| Crystal | Method | Remark | Energy of the transition state relative to the gas-phase reactant [eV] |
|---|---|---|---|
| surface reaction H2O2_ads → OOH_ads + H_ads on single-crystal W(110) | r²SCAN+rVV10//rev-vdW-DF2 | the same calculation in rev-vdW-DF2 missed its lab check; probably too high; only an estimate, as no saddle converged; a reactant or product has no intact minimum | -1.65 |